Relaxed structures from a DFT study of interstitial O near the interface of orthorhombic Hf0.5Zr0.5O2(100) on amorphous SiO2

They can include metastable forms and reference structures, such as a clean host or a free molecule. Learned potentials proposed many of the starting structures, and made any amorphous part.

A periodic cell (Hf50O349Si74Zr50, charge -2), relaxed in HSE06:
523
Lattice="11.3553 11.343 0 -11.2586 11.343 0 0 0 25.8547" pbc="T T T"
O -2.65 5.865 0.005
O -1.535 19.362 0.042
O 2.9 6 0.14
O -1.605 7.939 0.095
O -0.072 10.13 0.054
O -4.757 12.567 0.06
O 2.945 17.323 0.14
O -0.003 21.584 0.078
O -6.338 7.608 0.242
O 4.967 7.656 0.232
O 7.284 8.856 0.237
O 6.81 12.38 0.203
O 0.383 6.761 0.328
O -4.039 8.795 0.324
O 9.379 13.217 0.289
O -1.762 13.554 0.338
O 0.435 18.159 0.303
O -8.806 10.934 0.388
O 2.463 10.889 0.389
O 4.941 15.444 0.401
O -6.328 15.541 0.377
Zr -2.158 15.5 0.916
Hf 1.132 16.332 0.946
Zr -2.183 4.107 0.979
Hf 1.134 4.974 0.994
Zr 2.389 13.129 0.972
Zr -8.809 13.166 0.968
Hf -7.671 9.32 1.091
Hf 3.57 9.277 1.061
Zr -4.373 10.833 1.052
Zr 0.077 19.927 1.243
Zr 4.649 5.856 1.323
Zr -0.004 8.54 1.282
Zr 6.844 10.66 1.317
Hf -1.062 11.816 1.258
Hf -5.281 14.174 1.284
Zr 4.697 17.148 1.296
Hf 10.536 11.94 1.445
Hf 5.941 14.097 1.378
Hf -3.018 18.761 1.408
Hf -3.08 7.369 1.463
O 8.813 10.756 1.763
O 4.257 12.941 1.781
O -6.997 13.002 1.805
O -0.378 3.692 1.861
O -4.713 6.118 1.857
O 1.893 8.423 1.895
O -0.349 15.218 1.918
O -4.67 17.6 1.892
O 1.962 19.843 1.902
O -2.613 10.498 2.037
O -5.845 10.09 2.38
O 5.286 10.072 2.398
O 0.935 12.425 2.438
O 7.723 14.635 2.447
O 2.055 14.729 2.441
O 0.96 1.076 2.463
O 2.023 3.381 2.466
O -3.573 14.741 2.469
O -2.412 5.559 2.619
O 3.133 5.567 2.617
O -1.382 7.873 2.634
O -2.388 17.025 2.61
O -1.352 19.305 2.576
O -7.115 7.919 2.666
O 4.169 7.88 2.677
O -0.297 10.194 2.699
O -4.701 12.402 2.667
O 3.239 16.927 2.652
O -0.203 21.582 2.71
O 6.503 12.338 2.768
O 7.477 8.762 2.94
O 0.766 17.593 2.936
O 0.695 6.144 2.954
O -8.22 10.736 3.02
O 2.987 10.734 3.035
O -1.518 12.93 3.021
O 5.321 15.366 3.005
O -5.982 15.477 2.991
O -1.502 1.62 3.114
O -3.78 8.389 3.157
Zr 0.265 14.142 3.538
Zr 0.264 2.836 3.626
Zr 2.419 7.315 3.631
Zr 4.598 11.835 3.6
Zr -6.566 11.856 3.557
Zr -4.189 16.476 3.648
Zr 2.497 18.684 3.613
Zr -4.262 5.111 3.659
Zr 9.29 9.711 3.727
Zr -2.067 9.646 3.794
Hf 1.198 10.895 3.943
Hf 3.446 4.062 3.994
Hf -1.008 6.281 4.047
Hf -5.628 8.6 3.954
Hf 5.652 8.591 3.963
Hf -9.994 10.876 3.972
Hf 7.994 13.149 4.025
Hf -3.297 13.167 4.005
Hf 3.453 15.413 4.012
Hf -0.945 17.641 4.011
O -5.51 6.498 4.49
O 5.845 6.558 4.503
O 1.248 8.78 4.508
O 8.12 11.108 4.545
O -7.718 13.311 4.463
O 3.559 13.33 4.47
O -0.914 15.59 4.534
O 1.332 20.149 4.514
O -0.947 4.225 4.55
O -3.196 11.117 4.597
O 0.537 1.267 5.024
O 5.075 10.344 5.023
O -6.221 10.356 5.031
O 0.538 12.615 5.026
O 2.785 5.8 5.11
O -1.708 8.041 5.136
O -3.951 14.915 5.073
O 7.348 14.893 5.068
O 2.804 17.159 5.117
O -1.674 19.442 5.056
O 1.702 3.537 5.242
O -2.838 5.804 5.244
O 1.724 14.883 5.228
O -2.778 17.179 5.237
O -7.344 8.082 5.272
O 3.947 8.085 5.271
O -0.587 10.359 5.292
O -5.07 12.653 5.306
O -0.524 21.719 5.276
O 6.262 12.635 5.364
O 0.226 6.519 5.727
O -4.331 8.835 5.722
O 6.983 8.831 5.666
O -8.819 11.08 5.723
O 2.475 11.094 5.704
O -2.067 13.379 5.747
O -6.558 15.607 5.716
O 4.725 15.594 5.717
O 0.242 17.881 5.726
O 9.237 13.369 5.757
Zr -2.194 4.071 6.304
Zr 4.587 6.345 6.273
Zr 0.09 8.618 6.275
Zr -4.445 10.905 6.282
Zr 6.864 10.887 6.285
Zr -8.919 13.13 6.265
Zr 2.348 13.133 6.263
Zr -2.137 15.431 6.282
Zr 4.631 17.679 6.268
Zr 0.141 19.974 6.262
Hf -3.177 7.423 6.608
Hf -7.63 9.678 6.605
Hf 3.647 9.691 6.6
Hf -0.894 11.972 6.603
Hf 10.433 11.975 6.6
Hf -5.385 14.232 6.649
Hf 1.415 16.472 6.645
Hf -3.125 18.776 6.585
Hf 1.384 5.122 6.655
Hf 5.903 14.222 6.661
O -4.881 6.237 7.124
O 1.934 8.573 7.145
O -4.826 17.6 7.124
O 1.982 19.921 7.14
O -0.352 3.992 7.184
O -2.628 10.849 7.212
O 8.686 10.858 7.186
O -7.109 13.1 7.197
O 4.176 13.096 7.191
O -0.309 15.341 7.185
O 0.837 1.145 7.588
O 5.403 10.249 7.646
O 0.869 12.484 7.591
O -1.359 19.317 7.642
O 3.155 5.67 7.692
O -1.401 7.961 7.676
O -5.893 10.244 7.668
O -3.624 14.791 7.726
O 7.674 14.783 7.727
O 3.193 17.008 7.691
O -0.265 10.22 7.833
O -2.478 17.049 7.846
O -0.213 21.57 7.824
O 2.001 3.4 7.949
O -2.526 5.692 7.857
O -7.028 7.99 7.876
O 4.277 7.994 7.872
O 2.038 14.744 7.942
O -4.727 12.515 7.975
O 6.568 12.513 7.999
O 0.771 6.276 8.347
O 7.527 8.598 8.323
O 0.813 17.629 8.339
O -1.525 1.774 8.426
O -3.773 8.566 8.355
O -8.225 10.842 8.372
O 3.07 10.836 8.37
O -1.482 13.116 8.425
O -6.004 15.321 8.42
O 5.296 15.315 8.426
Zr 0.187 2.893 8.942
Zr -4.365 5.231 8.91
Zr 2.507 7.441 8.873
Zr -2.073 9.743 8.886
Zr 9.235 9.753 8.874
Zr 0.229 14.236 8.94
Zr -4.31 16.577 8.903
Zr 2.554 18.783 8.867
Zr -6.507 11.992 8.954
Zr 4.786 11.994 8.951
Hf -10.074 10.836 9.135
Hf 1.223 10.833 9.14
Hf -1.085 6.431 9.184
Hf -1.04 17.778 9.171
Hf 3.437 4.05 9.343
Hf -5.596 8.72 9.288
Hf 5.709 8.722 9.277
Hf -3.319 13.287 9.345
Hf 7.985 13.284 9.347
Hf 3.473 15.397 9.339
O -5.597 6.625 9.694
O 5.715 6.63 9.69
O 1.226 8.781 9.663
O 1.276 20.128 9.657
O -0.977 4.368 9.837
O -0.931 15.718 9.831
O -2.988 11.297 9.995
O 8.319 11.297 9.983
O -7.704 13.325 10.002
O 3.595 13.327 9.999
O 0.658 1.227 10.098
O 0.701 12.571 10.099
O -6.127 10.486 10.25
O 5.18 10.486 10.239
O -1.647 19.518 10.228
O 2.747 5.84 10.256
O -1.693 8.169 10.252
O 2.788 17.186 10.255
O -2.883 5.988 10.406
O -0.58 10.393 10.365
O -3.945 15.068 10.413
O 7.359 15.066 10.416
O -2.836 17.336 10.397
O -0.531 21.739 10.356
O 1.62 3.555 10.635
O -7.405 8.219 10.557
O 3.901 8.219 10.553
O -5.049 12.817 10.632
O 6.256 12.816 10.641
O 1.66 14.901 10.628
O 7.029 8.981 10.944
O 0.025 6.572 11.015
O -4.279 8.98 10.958
O 4.716 15.668 11.05
O 0.066 17.92 11.009
O -2.139 2.233 11.144
O -9.025 10.862 11.118
O 2.282 10.863 11.121
O -2.088 13.579 11.141
O -6.582 15.669 11.051
Zr 4.469 6.424 11.44
Zr 0.134 8.683 11.445
Zr 4.513 17.765 11.443
Zr 0.184 20.029 11.435
Zr -2.254 4.296 11.49
Zr -9.074 12.909 11.507
Zr 2.228 12.911 11.505
Zr -2.206 15.643 11.484
Zr -4.56 10.986 11.681
Zr 6.744 10.986 11.678
Hf -1.283 11.772 11.659
Hf 10.028 11.772 11.653
Hf 1.243 5.279 11.847
Hf -3.067 7.577 11.834
Hf 1.283 16.625 11.843
Hf -3.018 18.925 11.822
Hf -5.345 14.41 12.102
Hf 5.959 14.41 12.101
O -4.915 6.402 12.157
O 6.396 6.406 12.152
O 1.82 8.265 12.3
Hf -7.951 9.521 12.306
Hf 3.355 9.519 12.305
O 1.866 19.612 12.297
O -0.436 4.013 12.518
O -0.393 15.355 12.519
O 0.271 1.503 12.594
O 8.457 11.148 12.596
O -2.851 11.154 12.608
O 0.317 12.846 12.597
O 3.013 5.839 12.829
O 3.05 17.186 12.827
O -1.411 8.204 12.889
O -0.344 10.354 12.941
O -1.365 19.557 12.876
O -0.291 21.701 12.933
O -2.522 5.825 12.992
O -7.8 12.353 12.976
O 3.509 12.365 12.972
O -2.471 17.175 12.98
O -6.142 10.416 13.083
O 5.162 10.422 13.078
O -5.183 12.633 13.135
O 6.127 12.637 13.14
O -6.684 7.76 13.184
O 4.628 7.764 13.179
O -3.803 15.182 13.229
O 7.501 15.177 13.231
O 1.893 3.289 13.282
O 1.939 14.641 13.269
Si 0.281 2.884 13.406
Si 0.328 14.229 13.406
O -4.009 8.305 13.538
O 7.3 8.314 13.526
Si -5.194 7.263 13.568
Si 6.118 7.269 13.562
O -6.728 14.776 13.571
O 4.579 14.786 13.571
O 0.809 5.865 13.771
Si -6.474 11.87 13.779
Si 4.831 11.877 13.777
O 0.847 17.215 13.767
Si -0.971 9.305 14.017
Si -0.925 20.655 14.007
Si -3.494 5.179 14.139
Si -3.439 16.53 14.132
O -8.594 9.879 14.181
O 2.718 9.879 14.18
Si 2.283 6.143 14.317
Si 2.319 17.493 14.314
Si 3.168 3.524 14.386
Si 3.211 14.877 14.375
O -4.818 6.045 14.613
O -4.761 17.397 14.609
O 0.307 8.756 14.823
O 0.347 20.102 14.819
O -0.283 2.687 14.859
O -0.217 14.031 14.865
O -2.1 9.622 15.133
O 9.204 9.639 15.119
O 2.901 4.907 15.168
O 2.527 7.46 15.196
Si 1.878 8.951 15.177
O 2.939 16.256 15.164
O 2.564 18.806 15.198
Si 1.917 20.298 15.178
O -6.504 12.021 15.408
O 4.797 12.032 15.406
O -2.621 5.009 15.486
O -8.391 13.716 15.491
O 2.905 13.723 15.475
O -2.556 16.364 15.473
O -10.913 11.66 15.987
O 0.417 11.663 16.002
Si -0.263 1.788 16.196
Si -0.192 13.135 16.206
Si -7.15 13.179 16.372
Si 4.141 13.19 16.362
O -1.761 18.738 16.449
O -1.798 7.375 16.46
O -6.186 14.49 16.521
O 5.099 14.505 16.529
Si -2.089 8.966 16.627
O -1.741 12.943 16.614
O 9.541 12.943 16.604
Si -2.057 20.329 16.614
Si -1.914 5.79 16.727
O 1.79 9.568 16.696
Si -1.855 17.149 16.714
O 1.823 20.919 16.696
O -0.52 5.036 17.06
O -0.46 16.398 17.055
Si 0.556 10.509 17.155
Si 0.588 21.86 17.151
O 0.521 2.66 17.307
O 0.589 14.019 17.312
O -3.758 14.425 17.328
O 7.521 14.415 17.343
O -3.51 9.171 17.431
O 7.773 9.212 17.403
O -0.848 9.699 17.388
O -0.817 21.054 17.387
Si -5.22 14.939 17.734
Si 6.062 14.941 17.749
O -7.559 12.751 17.888
O 3.711 12.757 17.87
Si -2.553 13.53 17.876
Si 8.734 13.522 17.872
Si -0.245 3.832 18.121
O -2.7 5.579 18.107
Si -0.18 15.195 18.119
O -5.179 16.524 18.087
O 6.121 16.521 18.128
O -2.643 16.943 18.091
O 0.858 11.332 18.519
O -10.464 11.361 18.505
O -1.589 3.113 18.705
O -3.156 12.302 18.711
O 8.145 12.293 18.717
O -1.523 14.475 18.704
Si -4.211 8.935 18.903
Si 7.047 8.96 18.863
Si -3.998 5.822 18.998
O -5.702 14.138 19.046
O 5.566 14.127 19.048
Si -3.957 17.19 18.955
O 7.265 7.418 19.217
O -5.82 9.087 19.203
O 5.437 9.109 19.172
O -3.995 7.393 19.288
Si 4.27 13.213 19.343
O 0.703 15.713 19.339
O 0.624 4.34 19.352
Si -6.987 13.214 19.356
O 1.27 6.891 19.7
O 1.373 18.259 19.692
O -3.482 9.965 19.909
O 7.779 9.965 19.896
O 0.53 9.349 20.036
Si 0.312 10.931 19.989
Si -2.806 11.425 20.02
Si 8.507 11.396 20.005
O 0.661 20.725 20.027
Si 0.379 22.294 19.984
O 10.076 11.202 20.118
O -1.23 11.266 20.132
O 4.742 11.908 20.14
O -6.506 11.919 20.163
O -3.895 5.057 20.406
Si 1.115 5.438 20.397
O -8.182 8.733 20.435
O 3.064 8.728 20.415
O -7.956 14.021 20.39
O 3.302 14.01 20.381
O -3.839 16.472 20.379
Si 1.222 16.802 20.381
Si 1.528 8.231 20.575
Si -6.579 8.817 20.636
Si 4.671 8.822 20.601
Si 1.636 19.594 20.572
O 2.685 16.439 20.922
O 2.562 5.075 20.962
O 1.065 11.707 21.163
O -10.269 11.767 21.164
O -6.236 15.801 21.189
O 5.199 7.484 21.341
O -3.3 12.226 21.294
O 8.056 12.195 21.306
O 5.107 15.64 21.28
Si 3.547 3.918 21.443
O -6.064 7.469 21.373
Si 3.578 15.226 21.456
O 0.128 5.554 21.677
O -6.21 9.967 21.714
O 5.04 9.965 21.688
Si -6.535 11.539 21.746
Si 4.725 11.534 21.721
Si 6.621 15.934 21.703
Si -4.715 16.009 21.65
O 0.247 16.913 21.67
O 1.029 7.958 22.093
O -4.096 14.628 22.131
O 1.121 19.331 22.084
O 7.308 14.587 22.241
O -7.983 11.775 22.359
O 3.313 11.801 22.39
O 5.802 12.413 22.541
Si 7.302 12.996 22.45
Si -4.008 13.064 22.459
Si 1.731 11.947 22.601
Si -9.551 11.991 22.584
O -5.492 12.421 22.594
O -4.793 5.748 22.83
O -4.751 17.147 22.803
Si 0.521 18.015 22.838
Si 0.434 6.641 22.853
Si -5.804 7.015 22.912
Si 5.471 7.047 22.884
O 3.374 3.654 23.035
O 3.321 14.982 23.036
O 1.398 2.126 23.167
O 1.375 13.417 23.172
O 4.099 6.689 23.634
O -0.904 6.772 23.736
O 6.17 8.242 23.744
O 1.27 10.842 23.694
O -10.039 10.912 23.699
O 4.168 18.027 23.654
O -0.833 18.176 23.691
O 1.63 6.231 23.835
O -5.07 8.174 23.783
O 8.128 12.738 23.815
O -3.105 12.965 23.758
O 1.696 17.61 23.844
Si 2.51 2.844 24.153
Si 2.475 14.152 24.154
Si 2.844 6.942 24.66
Si 2.913 18.303 24.681
O 3.29 13.05 24.979
O -7.951 13.067 24.972
O 2.698 8.469 25.154
O 2.771 19.824 25.189
Si -1.098 6.422 25.327
Si -5.383 8.627 25.287
Si 5.894 8.687 25.257
Si 1.145 11.01 25.287
Si -10.121 11.085 25.29
Si 7.987 13.23 25.323
Si -1.05 17.834 25.281
Si -3.184 13.061 25.368
O 1.889 3.575 25.514
O 1.846 14.888 25.506
O -0.564 16.202 25.523
O -0.605 4.785 25.571
O -6.06 10.064 25.598
O 5.229 10.107 25.651
O -3.751 14.672 25.721
O 7.494 14.726 25.677
O 0.614 1.204 25.798
O -2.668 11.484 25.765
O 0.597 12.456 25.776
O -2.618 17.304 25.799
